Simulation summary

Compound & Case & Method & Result \\
\hline
ZrO$_2$:Y,Gd (antipolar Pbca, Y = 6.25% of cations, Gd = 6.25% of cations, compensating V_O = 3.12% of O sites) & zero external stress, random alloy modelled by one Zr$_{28}$Y$_2$Gd$_2$O$_{62}$ SQS & r2SCAN+rVV10 & average Bader charge of Y 2.25 e; average Bader charge of Zr 2.68 e; average Bader charge of Gd 2.22 e; average Bader charge of O -1.35 e \\
polar orthorhombic (Pca21) ZrO2 with Y on 6.25% of the cation sites and compensating vacancies on 1.56% of the O sites & (001) film at -3% biaxial strain, one quasi-random Zr30Y2O63 cell & r2SCAN+rVV10 & average Bader charge of Y 2.23 e; average Bader charge of Zr 2.68 e; average Bader charge of O -1.35 e \\
(Y, Nb)-codoped t-ZrO$_2$ (P42/nmc) with dopants on 6.25% and 6.25% of cation sites, respectively & zero external stress, random alloy modelled by one Zr$_{28}$Y$_2$Nb$_2$O$_{64}$ SQS & r2SCAN+rVV10 & average Bader charge of Y 2.26 e; average Bader charge of Zr 2.70 e; average Bader charge of Nb 2.84 e; average Bader charge of O -1.34 e \\
monoclinic (P21/c) HfO2 with Y on 6.25% of the cation sites and compensating vacancies on 1.56% of the O sites & clamped to the polar phase's (001) plane at -2% biaxial strain, in its own lowest orientation, one quasi-random Hf30Y2O63 cell & r2SCAN+rVV10 & average Bader charge of Y 2.22 e; average Bader charge of Hf 2.71 e; average Bader charge of O -1.36 e \\
Y,Nb co-doped antipolar orthorhombic Pbca ZrO$_2$ with 3.12% Y and 3.12% Nb on the cation sites & zero external stress, random alloy modelled by one Zr$_{30}$YNbO$_{64}$ SQS & r2SCAN+rVV10 & average Bader charge of Y 2.25 e; average Bader charge of Zr 2.69 e; average Bader charge of Nb 2.88 e; average Bader charge of O -1.34 e \\
tetragonal (P42/nmc) ZrO2 with Y on 12.5% of the cation sites and compensating vacancies on 3.12% of the O sites & stress-free, one quasi-random Zr28Y4O62 cell & r2SCAN+rVV10 & average Bader charge of Y 2.27 e; average Bader charge of Zr 2.69 e; average Bader charge of O -1.36 e \\
Y-doped monoclinic Hf$_{0.5}$Zr$_{0.5}$O$_2$ (P21/c) with Y on 6.25% of cation sites and charge-compensating vacancies on 1.56% of O sites & Hf$_{15}$Zr$_{15}$Y$_2$O$_{63}$ SQS supercell, one configuration, matched to the polar phase's (001) plane at +2% biaxial strain, own lowest-energy orientation & r2SCAN+rVV10 & average Bader charge of Y 2.24 e; average Bader charge of Hf 2.72 e; average Bader charge of Zr 2.68 e; average Bader charge of O -1.36 e \\
monoclinic (P21/c) Hf0.5Zr0.5O2 with Y on 12.5% of the cation sites, Ti on 6.25% of the cation sites and compensating vacancies on 3.12% of the O sites & stress-free, one quasi-random Hf13Zr13Y4Ti2O62 cell & r2SCAN+rVV10 & average Bader charge of Y 2.24 e; average Bader charge of Hf 2.71 e; average Bader charge of Zr 2.68 e; average Bader charge of Ti 2.32 e; average Bader charge of O -1.35 e \\